DFT results

protonolysis reaction TaCl<sub>5</sub> + CH<sub>3</sub>CH(CH<sub>3</sub>)OH → Ta(CH<sub>3</sub>CH(CH<sub>3</sub>)O)Cl<sub>4</sub> + HCl in the gas phase by transition-state theory with Eckart tunneling on PW6B95-D3(BJ)//ωB97X-D3(BJ) (remark: the same calculation in ωB97M-V missed its lab check on rates; overstated, as the saddle lies below the reactants) -> base-10 logarithm of the limiting high-pressure rate constant k<sub>∞</sub> in cm³ molecule⁻¹ s⁻¹ at 100 °C -13.6, base-10 logarithm of the limiting high-pressure rate constant k<sub>∞</sub> in cm³ molecule⁻¹ s⁻¹ at 200 °C -13.9, base-10 logarithm of the limiting high-pressure rate constant k<sub>∞</sub> in cm³ molecule⁻¹ s⁻¹ at 300 °C -14.1, base-10 logarithm of the limiting high-pressure rate constant k<sub>∞</sub> in cm³ molecule⁻¹ s⁻¹ at 400 °C -14.2
vapor-phase Si<sub>2</sub>H<sub>6</sub> addition to MoO<sub>2</sub>I<sub>2</sub> producing MoO(SiH<sub>3</sub>O)(SiH<sub>3</sub>)I<sub>2</sub> by transition-state theory with Eckart tunneling on PBE0-D3(BJ)//ωB97X-D3(BJ) (remark: not checked against measurements; may be far slower at low pressure) -> base-10 logarithm of the limiting high-pressure rate constant k<sub>∞</sub> in cm³ molecule⁻¹ s⁻¹ at 100 °C -31.9, base-10 logarithm of the limiting high-pressure rate constant k<sub>∞</sub> in cm³ molecule⁻¹ s⁻¹ at 200 °C -28.3, base-10 logarithm of the limiting high-pressure rate constant k<sub>∞</sub> in cm³ molecule⁻¹ s⁻¹ at 300 °C -25.9, base-10 logarithm of the limiting high-pressure rate constant k<sub>∞</sub> in cm³ molecule⁻¹ s⁻¹ at 400 °C -24.3
gas-phase reaction IrF<sub>6</sub> + HI → IrF<sub>5</sub>I + HF by transition-state theory with Eckart tunneling on ωB97M-V//ωB97X-D3(BJ) (remark: this method missed its lab check on rates; overstated, as the saddle lies below the reactants; strong spin-orbit coupling is left out) -> base-10 logarithm of the limiting high-pressure rate constant k<sub>∞</sub> in cm³ molecule⁻¹ s⁻¹ at 100 °C -11.6, base-10 logarithm of the limiting high-pressure rate constant k<sub>∞</sub> in cm³ molecule⁻¹ s⁻¹ at 200 °C -11.5, base-10 logarithm of the limiting high-pressure rate constant k<sub>∞</sub> in cm³ molecule⁻¹ s⁻¹ at 300 °C -11.5, base-10 logarithm of the limiting high-pressure rate constant k<sub>∞</sub> in cm³ molecule⁻¹ s⁻¹ at 400 °C -11.4
the gas-phase reaction CH3CH2OH + SiH(NH2)3 → H2 + Si(NH2)3(OCH2CH3), second reactant: a molecular model of a hydride on nitride; surface modeled: silicon nitride by transition-state theory with Eckart tunneling on CCSD(T)//ωB97X-D3(BJ) (remark: not checked against measurements) -> base-10 logarithm of the limiting high-pressure rate constant k<sub>∞</sub> in cm³ molecule⁻¹ s⁻¹ at 100 °C -30.5, base-10 logarithm of the limiting high-pressure rate constant k<sub>∞</sub> in cm³ molecule⁻¹ s⁻¹ at 200 °C -27.3, base-10 logarithm of the limiting high-pressure rate constant k<sub>∞</sub> in cm³ molecule⁻¹ s⁻¹ at 300 °C -25.2, base-10 logarithm of the limiting high-pressure rate constant k<sub>∞</sub> in cm³ molecule⁻¹ s⁻¹ at 400 °C -23.7
gas-phase reaction Ru(C2H5)Cp(CO) + Si(NH2)4 → RuH(NHSi(NH2)3)(C2H5)Cp(CO), second reactant: a molecular model of an amino group; surface modeled: silicon nitride by transition-state theory with Eckart tunneling on PBE0-D3(BJ)//ωB97X-D3(BJ) (remark: not checked against measurements) -> base-10 logarithm of the limiting high-pressure rate constant k<sub>∞</sub> in cm³ molecule⁻¹ s⁻¹ at 100 °C -27.1, base-10 logarithm of the limiting high-pressure rate constant k<sub>∞</sub> in cm³ molecule⁻¹ s⁻¹ at 200 °C -24.6, base-10 logarithm of the limiting high-pressure rate constant k<sub>∞</sub> in cm³ molecule⁻¹ s⁻¹ at 300 °C -23.0, base-10 logarithm of the limiting high-pressure rate constant k<sub>∞</sub> in cm³ molecule⁻¹ s⁻¹ at 400 °C -21.9
gas-phase reaction TaF<sub>5</sub> + CH<sub>3</sub>OH → Ta(CH<sub>3</sub>O)F<sub>4</sub> + HF by transition-state theory with Eckart tunneling on ωB97M-V//ωB97X-D3(BJ) (remark: this method missed its lab check on rates; overstated, as the saddle lies below the reactants) -> base-10 logarithm of the limiting high-pressure rate constant k<sub>∞</sub> in cm³ molecule⁻¹ s⁻¹ at 100 °C -12.8, base-10 logarithm of the limiting high-pressure rate constant k<sub>∞</sub> in cm³ molecule⁻¹ s⁻¹ at 200 °C -13.0, base-10 logarithm of the limiting high-pressure rate constant k<sub>∞</sub> in cm³ molecule⁻¹ s⁻¹ at 300 °C -13.1, base-10 logarithm of the limiting high-pressure rate constant k<sub>∞</sub> in cm³ molecule⁻¹ s⁻¹ at 400 °C -13.2
homogeneous gas reaction in which WF<sub>6</sub> and Al(CH<sub>3</sub>)<sub>3</sub> swap ligands to yield W(CH<sub>3</sub>)F<sub>5</sub> and Al(CH<sub>3</sub>)<sub>2</sub>F by transition-state theory with Eckart tunneling on PW6B95-D3(BJ)//ωB97X-D3(BJ) (remark: not checked against measurements) -> base-10 logarithm of the limiting high-pressure rate constant k<sub>∞</sub> in cm³ molecule⁻¹ s⁻¹ at 100 °C -17.2, base-10 logarithm of the limiting high-pressure rate constant k<sub>∞</sub> in cm³ molecule⁻¹ s⁻¹ at 200 °C -16.6, base-10 logarithm of the limiting high-pressure rate constant k<sub>∞</sub> in cm³ molecule⁻¹ s⁻¹ at 300 °C -16.3, base-10 logarithm of the limiting high-pressure rate constant k<sub>∞</sub> in cm³ molecule⁻¹ s⁻¹ at 400 °C -16.0
gas-phase reaction TiCl<sub>4</sub> + N<sub>2</sub>H<sub>4</sub> → Ti(NH<sub>2</sub>NH)Cl<sub>3</sub> + HCl by transition-state theory with Eckart tunneling on PBE0-D3(BJ)//ωB97X-D3(BJ) (remark: the same calculation in ωB97M-V missed its lab check on rates) -> base-10 logarithm of the limiting high-pressure rate constant k<sub>∞</sub> in cm³ molecule⁻¹ s⁻¹ at 100 °C -14.5, base-10 logarithm of the limiting high-pressure rate constant k<sub>∞</sub> in cm³ molecule⁻¹ s⁻¹ at 200 °C -14.4, base-10 logarithm of the limiting high-pressure rate constant k<sub>∞</sub> in cm³ molecule⁻¹ s⁻¹ at 300 °C -14.3, base-10 logarithm of the limiting high-pressure rate constant k<sub>∞</sub> in cm³ molecule⁻¹ s⁻¹ at 400 °C -14.3
homogeneous gas reaction in which WCl<sub>6</sub> and Si<sub>2</sub>H<sub>6</sub> swap ligands to yield WHCl<sub>5</sub> and SiH<sub>3</sub>SiH<sub>2</sub>Cl by transition-state theory with Eckart tunneling on ωB97M-V//ωB97X-D3(BJ) (remark: not checked against measurements; part of the path wasn't followed, so the barrier may be higher) -> base-10 logarithm of the limiting high-pressure rate constant k<sub>∞</sub> in cm³ molecule⁻¹ s⁻¹ at 100 °C -24.8, base-10 logarithm of the limiting high-pressure rate constant k<sub>∞</sub> in cm³ molecule⁻¹ s⁻¹ at 200 °C -22.5, base-10 logarithm of the limiting high-pressure rate constant k<sub>∞</sub> in cm³ molecule⁻¹ s⁻¹ at 300 °C -20.9, base-10 logarithm of the limiting high-pressure rate constant k<sub>∞</sub> in cm³ molecule⁻¹ s⁻¹ at 400 °C -19.8
the gas-phase abstraction AlCl3 + SiCl3 → AlCl2 + SiCl4 by transition-state theory with Eckart tunneling on CCSD(T)//ωB97X-D3(BJ) (remark: this method's rates of abstraction were about tenfold off measurements) -> base-10 logarithm of the limiting high-pressure rate constant k<sub>∞</sub> in cm³ molecule⁻¹ s⁻¹ at 100 °C -21.5, base-10 logarithm of the limiting high-pressure rate constant k<sub>∞</sub> in cm³ molecule⁻¹ s⁻¹ at 200 °C -20.2, base-10 logarithm of the limiting high-pressure rate constant k<sub>∞</sub> in cm³ molecule⁻¹ s⁻¹ at 300 °C -19.3, base-10 logarithm of the limiting high-pressure rate constant k<sub>∞</sub> in cm³ molecule⁻¹ s⁻¹ at 400 °C -18.6
gas-phase reaction HCl + Si(OH)3(Si(OH)3) → SiH(OH)3 + SiCl(OH)3, second reactant: a molecular model of an oxygen vacancy, which is an Si-Si bond; surface modeled: silica by transition-state theory with Eckart tunneling on ωB97M-V//ωB97X-D3(BJ) (remark: not checked against measurements) -> base-10 logarithm of the limiting high-pressure rate constant k<sub>∞</sub> in cm³ molecule⁻¹ s⁻¹ at 100 °C -25.6, base-10 logarithm of the limiting high-pressure rate constant k<sub>∞</sub> in cm³ molecule⁻¹ s⁻¹ at 200 °C -23.1, base-10 logarithm of the limiting high-pressure rate constant k<sub>∞</sub> in cm³ molecule⁻¹ s⁻¹ at 300 °C -21.4, base-10 logarithm of the limiting high-pressure rate constant k<sub>∞</sub> in cm³ molecule⁻¹ s⁻¹ at 400 °C -20.2
oxidative addition reaction PtCl2(CO) + SiH4 → PtH(SiH3)Cl2(CO) in the gas phase by transition-state theory with Eckart tunneling on r2SCAN-D4//ωB97X-D3(BJ) (remark: the same calculation in ωB97M-V missed its lab check on rates; in ωB97M-V at 300 °C it's limited by collisions, so only an upper bound; part of the path wasn't followed, so the barrier may be higher; overstated, as the saddle lies below the reactants; may be far slower at low pressure) -> base-10 logarithm of the limiting high-pressure rate constant k<sub>∞</sub> in cm³ molecule⁻¹ s⁻¹ at 100 °C -9.4, base-10 logarithm of the limiting high-pressure rate constant k<sub>∞</sub> in cm³ molecule⁻¹ s⁻¹ at 200 °C -9.3, base-10 logarithm of the limiting high-pressure rate constant k<sub>∞</sub> in cm³ molecule⁻¹ s⁻¹ at 300 °C -9.3, base-10 logarithm of the limiting high-pressure rate constant k<sub>∞</sub> in cm³ molecule⁻¹ s⁻¹ at 400 °C -9.3
gas-phase abstraction Ni(acac)2 + CH3 → Ni(CH3C(O)CHC(CH2)O)(acac) + CH4, acac: acetylacetonate by transition-state theory with Eckart tunneling on PBE0-D3(BJ)//ωB97X-D3(BJ) (remark: not checked against measurements; a ground state's spin is unsure) -> base-10 logarithm of the limiting high-pressure rate constant k<sub>∞</sub> in cm³ molecule⁻¹ s⁻¹ at 100 °C -16.2, base-10 logarithm of the limiting high-pressure rate constant k<sub>∞</sub> in cm³ molecule⁻¹ s⁻¹ at 200 °C -15.7, base-10 logarithm of the limiting high-pressure rate constant k<sub>∞</sub> in cm³ molecule⁻¹ s⁻¹ at 300 °C -15.3, base-10 logarithm of the limiting high-pressure rate constant k<sub>∞</sub> in cm³ molecule⁻¹ s⁻¹ at 400 °C -15.0
homogeneous gas reaction in which NbCl<sub>5</sub> and SiH<sub>2</sub>I<sub>2</sub> swap ligands to yield NbCl<sub>4</sub>I and SiH<sub>2</sub>ClI by transition-state theory with Eckart tunneling on PBE0-D3(BJ)//ωB97X-D3(BJ) (remark: not checked against measurements) -> base-10 logarithm of the limiting high-pressure rate constant k<sub>∞</sub> in cm³ molecule⁻¹ s⁻¹ at 100 °C -23.9, base-10 logarithm of the limiting high-pressure rate constant k<sub>∞</sub> in cm³ molecule⁻¹ s⁻¹ at 200 °C -22.1, base-10 logarithm of the limiting high-pressure rate constant k<sub>∞</sub> in cm³ molecule⁻¹ s⁻¹ at 300 °C -20.9, base-10 logarithm of the limiting high-pressure rate constant k<sub>∞</sub> in cm³ molecule⁻¹ s⁻¹ at 400 °C -20.0
the gas-phase reaction Hf(CH3O)3Cp + SiH(OSiH3)3 → Hf(Si(OSiH3)3)(CH3O)2Cp + CH3OH, second reactant: a molecular model of a hydride; surface modeled: silica by transition-state theory with Eckart tunneling on r2SCAN-D4//ωB97X-D3(BJ) (remark: not checked against measurements) -> base-10 logarithm of the limiting high-pressure rate constant k<sub>∞</sub> in cm³ molecule⁻¹ s⁻¹ at 100 °C -37.3, base-10 logarithm of the limiting high-pressure rate constant k<sub>∞</sub> in cm³ molecule⁻¹ s⁻¹ at 200 °C -32.9, base-10 logarithm of the limiting high-pressure rate constant k<sub>∞</sub> in cm³ molecule⁻¹ s⁻¹ at 300 °C -30.1, base-10 logarithm of the limiting high-pressure rate constant k<sub>∞</sub> in cm³ molecule⁻¹ s⁻¹ at 400 °C -28.0
gas-phase reaction In(CH<sub>3</sub>)<sub>3</sub> + HCl → In(CH<sub>3</sub>)<sub>2</sub>Cl + CH<sub>4</sub> by transition-state theory with Eckart tunneling on PW6B95-D3(BJ)//ωB97X-D3(BJ) (remark: the same calculation in ωB97M-V missed its lab check on rates) -> base-10 logarithm of the limiting high-pressure rate constant k<sub>∞</sub> in cm³ molecule⁻¹ s⁻¹ at 100 °C -14.9, base-10 logarithm of the limiting high-pressure rate constant k<sub>∞</sub> in cm³ molecule⁻¹ s⁻¹ at 200 °C -14.6, base-10 logarithm of the limiting high-pressure rate constant k<sub>∞</sub> in cm³ molecule⁻¹ s⁻¹ at 300 °C -14.4, base-10 logarithm of the limiting high-pressure rate constant k<sub>∞</sub> in cm³ molecule⁻¹ s⁻¹ at 400 °C -14.2
homogeneous gas reaction in which Al(CH<sub>3</sub>)<sub>2</sub>Cl and Si<sub>2</sub>H<sub>6</sub> swap ligands to yield AlH(CH<sub>3</sub>)<sub>2</sub> and SiH<sub>3</sub>SiH<sub>2</sub>Cl by transition-state theory with Eckart tunneling on PW6B95-D3(BJ)//ωB97X-D3(BJ) (remark: not checked against measurements) -> base-10 logarithm of the limiting high-pressure rate constant k<sub>∞</sub> in cm³ molecule⁻¹ s⁻¹ at 100 °C -24.7, base-10 logarithm of the limiting high-pressure rate constant k<sub>∞</sub> in cm³ molecule⁻¹ s⁻¹ at 200 °C -22.5, base-10 logarithm of the limiting high-pressure rate constant k<sub>∞</sub> in cm³ molecule⁻¹ s⁻¹ at 300 °C -21.1, base-10 logarithm of the limiting high-pressure rate constant k<sub>∞</sub> in cm³ molecule⁻¹ s⁻¹ at 400 °C -20.1
gas-phase protolysis Ni(CH2CHCH2)Cp + HCOOH → Ni(HCOO)Cp + CH3CHCH2 by transition-state theory with Eckart tunneling on ωB97M-V//ωB97X-D3(BJ) (remark: this method missed its lab check on rates; needs a change of spin, so may be far slower) -> log10(k<sub>∞</sub>/cm³ molecule⁻¹ s⁻¹) at 100 °C on the triplet surface -18.2, log10(k<sub>∞</sub>/cm³ molecule⁻¹ s⁻¹) at 200 °C on the triplet surface -17.3, log10(k<sub>∞</sub>/cm³ molecule⁻¹ s⁻¹) at 300 °C on the triplet surface -16.7, log10(k<sub>∞</sub>/cm³ molecule⁻¹ s⁻¹) at 400 °C on the triplet surface -16.2
vapor-phase HCl addition to WOF<sub>4</sub> producing W(OH)ClF<sub>4</sub> by transition-state theory with Eckart tunneling on PBE0-D3(BJ)//ωB97X-D3(BJ) (remark: not checked against measurements; may be far slower at low pressure) -> base-10 logarithm of the limiting high-pressure rate constant k<sub>∞</sub> in cm³ molecule⁻¹ s⁻¹ at 100 °C -23.1, base-10 logarithm of the limiting high-pressure rate constant k<sub>∞</sub> in cm³ molecule⁻¹ s⁻¹ at 200 °C -21.0, base-10 logarithm of the limiting high-pressure rate constant k<sub>∞</sub> in cm³ molecule⁻¹ s⁻¹ at 300 °C -19.6, base-10 logarithm of the limiting high-pressure rate constant k<sub>∞</sub> in cm³ molecule⁻¹ s⁻¹ at 400 °C -18.6
gas-phase reaction SiH<sub>3</sub>N(CH<sub>3</sub>)<sub>2</sub> + CH<sub>3</sub>OH → SiH<sub>3</sub>OCH<sub>3</sub> + HN(CH<sub>3</sub>)<sub>2</sub> by transition-state theory with Eckart tunneling on r2SCAN-D4//ωB97X-D3(BJ) (remark: the same calculation in ωB97M-V missed its lab check on rates) -> base-10 logarithm of the limiting high-pressure rate constant k<sub>∞</sub> in cm³ molecule⁻¹ s⁻¹ at 100 °C -20.4, base-10 logarithm of the limiting high-pressure rate constant k<sub>∞</sub> in cm³ molecule⁻¹ s⁻¹ at 200 °C -19.3, base-10 logarithm of the limiting high-pressure rate constant k<sub>∞</sub> in cm³ molecule⁻¹ s⁻¹ at 300 °C -18.5, base-10 logarithm of the limiting high-pressure rate constant k<sub>∞</sub> in cm³ molecule⁻¹ s⁻¹ at 400 °C -17.9
gas-phase reaction MoCl5 + SiH(OSiH3)3 → MoHCl4 + SiCl(OSiH3)3, second reactant: a molecular model of a hydride; surface modeled: silica by transition-state theory with Eckart tunneling on ωB97M-V//ωB97X-D3(BJ) (remark: not checked against measurements) -> base-10 logarithm of the limiting high-pressure rate constant k<sub>∞</sub> in cm³ molecule⁻¹ s⁻¹ at 100 °C -20.9, base-10 logarithm of the limiting high-pressure rate constant k<sub>∞</sub> in cm³ molecule⁻¹ s⁻¹ at 200 °C -19.9, base-10 logarithm of the limiting high-pressure rate constant k<sub>∞</sub> in cm³ molecule⁻¹ s⁻¹ at 300 °C -19.2, base-10 logarithm of the limiting high-pressure rate constant k<sub>∞</sub> in cm³ molecule⁻¹ s⁻¹ at 400 °C -18.7
the gas-phase ligand exchange WOF4 + BH3 → WH(O)F3 + BH2F by transition-state theory with Eckart tunneling on ωB97M-V//ωB97X-D3(BJ) (remark: not checked against measurements; in ωB97M-V at 300 °C it's limited by collisions, so only an upper bound; overstated, as the saddle lies below the reactants; a second search found a slower path, over a saddle) -> base-10 logarithm of the limiting high-pressure rate constant k<sub>∞</sub> in cm³ molecule⁻¹ s⁻¹ at 100 °C -9.2, base-10 logarithm of the limiting high-pressure rate constant k<sub>∞</sub> in cm³ molecule⁻¹ s⁻¹ at 200 °C -9.2, base-10 logarithm of the limiting high-pressure rate constant k<sub>∞</sub> in cm³ molecule⁻¹ s⁻¹ at 300 °C -9.4, base-10 logarithm of the limiting high-pressure rate constant k<sub>∞</sub> in cm³ molecule⁻¹ s⁻¹ at 400 °C -9.6
vapor-phase NH<sub>3</sub> addition to WOCl<sub>4</sub> producing W(NH<sub>2</sub>)(OH)Cl<sub>4</sub> by transition-state theory with Eckart tunneling on r2SCAN-D4//ωB97X-D3(BJ) (remark: not checked against measurements; may be far slower at low pressure) -> base-10 logarithm of the limiting high-pressure rate constant k<sub>∞</sub> in cm³ molecule⁻¹ s⁻¹ at 100 °C -28.8, base-10 logarithm of the limiting high-pressure rate constant k<sub>∞</sub> in cm³ molecule⁻¹ s⁻¹ at 200 °C -25.6, base-10 logarithm of the limiting high-pressure rate constant k<sub>∞</sub> in cm³ molecule⁻¹ s⁻¹ at 300 °C -23.4, base-10 logarithm of the limiting high-pressure rate constant k<sub>∞</sub> in cm³ molecule⁻¹ s⁻¹ at 400 °C -21.8
gas-phase reaction Ru(chd)(CO)2 + Si(OH)(OSiH3)3 → RuH(OSi(OSiH3)3)(chd)(CO)2, second reactant: a molecular model of a lone silanol; surface modeled: silica; chd: 1,3-cyclohexadiene by transition-state theory with Eckart tunneling on PBE0-D3(BJ)//ωB97X-D3(BJ) (remark: not checked against measurements; part of the path wasn't followed, so the barrier may be higher) -> base-10 logarithm of the limiting high-pressure rate constant k<sub>∞</sub> in cm³ molecule⁻¹ s⁻¹ at 100 °C -26.8, base-10 logarithm of the limiting high-pressure rate constant k<sub>∞</sub> in cm³ molecule⁻¹ s⁻¹ at 200 °C -25.0, base-10 logarithm of the limiting high-pressure rate constant k<sub>∞</sub> in cm³ molecule⁻¹ s⁻¹ at 300 °C -23.7, base-10 logarithm of the limiting high-pressure rate constant k<sub>∞</sub> in cm³ molecule⁻¹ s⁻¹ at 400 °C -22.8
formation of MoO<sub>2</sub>(N(CH<sub>3</sub>)<sub>2</sub>)I and SiH<sub>3</sub>I from MoO<sub>2</sub>I<sub>2</sub> and SiH<sub>3</sub>N(CH<sub>3</sub>)<sub>2</sub> in the gas phase by transition-state theory with Eckart tunneling on PBE0-D3(BJ)//ωB97X-D3(BJ) (remark: not checked against measurements) -> base-10 logarithm of the limiting high-pressure rate constant k<sub>∞</sub> in cm³ molecule⁻¹ s⁻¹ at 100 °C -21.2, base-10 logarithm of the limiting high-pressure rate constant k<sub>∞</sub> in cm³ molecule⁻¹ s⁻¹ at 200 °C -20.1, base-10 logarithm of the limiting high-pressure rate constant k<sub>∞</sub> in cm³ molecule⁻¹ s⁻¹ at 300 °C -19.4, base-10 logarithm of the limiting high-pressure rate constant k<sub>∞</sub> in cm³ molecule⁻¹ s⁻¹ at 400 °C -18.9
the gas-phase ligand exchange Ir(MeCp)(cod) + AlH3 → IrH(cod) + AlH2(MeCp), cod: 1,5-cyclooctadiene by transition-state theory with Eckart tunneling on ωB97M-V//ωB97X-D3(BJ) (remark: not checked against measurements; in ωB97M-V at 300 °C it's limited by the products' separation, so only an upper bound; one step's saddle wasn't found in DFT) -> base-10 logarithm of the limiting high-pressure rate constant k<sub>∞</sub> in cm³ molecule⁻¹ s⁻¹ at 100 °C -27.8, base-10 logarithm of the limiting high-pressure rate constant k<sub>∞</sub> in cm³ molecule⁻¹ s⁻¹ at 200 °C -23.2, base-10 logarithm of the limiting high-pressure rate constant k<sub>∞</sub> in cm³ molecule⁻¹ s⁻¹ at 300 °C -20.2, base-10 logarithm of the limiting high-pressure rate constant k<sub>∞</sub> in cm³ molecule⁻¹ s⁻¹ at 400 °C -18.2
gas-phase reaction HfCpCl3 + cyclo[OSiH2OSiH2OSiH2OSiH2] → Hf(OSiH2OSiH2OSiH2OSiH2(cyclo[CHCHCHCHCH]))Cl3, second reactant: a molecular model of a siloxane ring of four Si; surface modeled: silica by transition-state theory with Eckart tunneling on PW6B95-D3(BJ)//ωB97X-D3(BJ) (remark: not checked against measurements; another of the model's groups binds in the highest saddle, which may lie too low) -> base-10 logarithm of the limiting high-pressure rate constant k<sub>∞</sub> in cm³ molecule⁻¹ s⁻¹ at 100 °C -38.5, base-10 logarithm of the limiting high-pressure rate constant k<sub>∞</sub> in cm³ molecule⁻¹ s⁻¹ at 200 °C -34.0, base-10 logarithm of the limiting high-pressure rate constant k<sub>∞</sub> in cm³ molecule⁻¹ s⁻¹ at 300 °C -31.0, base-10 logarithm of the limiting high-pressure rate constant k<sub>∞</sub> in cm³ molecule⁻¹ s⁻¹ at 400 °C -28.8
the gas-phase reaction Hf(MeCp)2(CH3)2 + HOSiH2OSiH2OH → Hf(OSiH2OSiH2OH)(MeCp)(CH3)2 + MeCpH, path: direct proton transfer from the second OH; second reactant: a molecular model of a pair of neighbouring silanols; surface modeled: silica; MeCpH: 1-methylcyclopentadiene by transition-state theory with Eckart tunneling on ωB97M-V//ωB97X-D3(BJ) (remark: not checked against measurements; part of the path wasn't followed, so the barrier may be higher) -> base-10 logarithm of the limiting high-pressure rate constant k<sub>∞</sub> in cm³ molecule⁻¹ s⁻¹ at 100 °C -28.0, base-10 logarithm of the limiting high-pressure rate constant k<sub>∞</sub> in cm³ molecule⁻¹ s⁻¹ at 200 °C -25.8, base-10 logarithm of the limiting high-pressure rate constant k<sub>∞</sub> in cm³ molecule⁻¹ s⁻¹ at 300 °C -24.3, base-10 logarithm of the limiting high-pressure rate constant k<sub>∞</sub> in cm³ molecule⁻¹ s⁻¹ at 400 °C -23.3
gas-phase reaction SiH<sub>2</sub>Cl<sub>2</sub> + HCOOH → SiH<sub>2</sub>ClOCHO + HCl by transition-state theory with Eckart tunneling on r2SCAN-D4//ωB97X-D3(BJ) (remark: the same calculation in ωB97M-V missed its lab check on rates) -> base-10 logarithm of the limiting high-pressure rate constant k<sub>∞</sub> in cm³ molecule⁻¹ s⁻¹ at 100 °C -22.9, base-10 logarithm of the limiting high-pressure rate constant k<sub>∞</sub> in cm³ molecule⁻¹ s⁻¹ at 200 °C -21.2, base-10 logarithm of the limiting high-pressure rate constant k<sub>∞</sub> in cm³ molecule⁻¹ s⁻¹ at 300 °C -20.0, base-10 logarithm of the limiting high-pressure rate constant k<sub>∞</sub> in cm³ molecule⁻¹ s⁻¹ at 400 °C -19.2
the gas-phase reaction C6H5NH2 + Si(OCH3)(OSiH3)3 → Si(OH)(OSiH3)3 + C6H5NHCH3, second reactant: a molecular model of a methoxy group; surface modeled: silica by transition-state theory with Eckart tunneling on r2SCAN-D4//ωB97X-D3(BJ) (remark: not checked against measurements) -> base-10 logarithm of the limiting high-pressure rate constant k<sub>∞</sub> in cm³ molecule⁻¹ s⁻¹ at 100 °C -51.1, base-10 logarithm of the limiting high-pressure rate constant k<sub>∞</sub> in cm³ molecule⁻¹ s⁻¹ at 200 °C -43.9, base-10 logarithm of the limiting high-pressure rate constant k<sub>∞</sub> in cm³ molecule⁻¹ s⁻¹ at 300 °C -39.1, base-10 logarithm of the limiting high-pressure rate constant k<sub>∞</sub> in cm³ molecule⁻¹ s⁻¹ at 400 °C -35.7
vapor-phase SiH<sub>4</sub> addition to VOCl<sub>3</sub> producing VH(SiH<sub>3</sub>O)Cl<sub>3</sub> by transition-state theory with Eckart tunneling on PBE0-D3(BJ)//ωB97X-D3(BJ) (remark: not checked against measurements; may be far slower at low pressure) -> base-10 logarithm of the limiting high-pressure rate constant k<sub>∞</sub> in cm³ molecule⁻¹ s⁻¹ at 100 °C -27.0, base-10 logarithm of the limiting high-pressure rate constant k<sub>∞</sub> in cm³ molecule⁻¹ s⁻¹ at 200 °C -24.1, base-10 logarithm of the limiting high-pressure rate constant k<sub>∞</sub> in cm³ molecule⁻¹ s⁻¹ at 300 °C -22.1, base-10 logarithm of the limiting high-pressure rate constant k<sub>∞</sub> in cm³ molecule⁻¹ s⁻¹ at 400 °C -20.8
the gas-phase abstraction Pt(MeCp)(CH3)3 + H → Pt(MeCp)(CH2)(CH3)2 + H2 by transition-state theory with Eckart tunneling on r2SCAN-D4//ωB97X-D3(BJ) (remark: not checked against measurements) -> base-10 logarithm of the limiting high-pressure rate constant k<sub>∞</sub> in cm³ molecule⁻¹ s⁻¹ at 100 °C -11.4, base-10 logarithm of the limiting high-pressure rate constant k<sub>∞</sub> in cm³ molecule⁻¹ s⁻¹ at 200 °C -11.3, base-10 logarithm of the limiting high-pressure rate constant k<sub>∞</sub> in cm³ molecule⁻¹ s⁻¹ at 300 °C -11.2, base-10 logarithm of the limiting high-pressure rate constant k<sub>∞</sub> in cm³ molecule⁻¹ s⁻¹ at 400 °C -11.1